{"formula": "SrHfZnCd3Sb4", "sg": "Pm", "xc": "DFT (PBE)", "remark": "doubtful: it includes the strain energy of another functional's geometry", "formation energy referenced to the P2/m phases of SrHfZn4Sb4 and SrHfCd4Sb4 [meV atom⁻¹]": -1.221}